Compound & Symmetry & Method & Theoretical smallest direct gap [eV] \\
\hline
Li5BiO & F-43m & PBEsol & 0.187 \\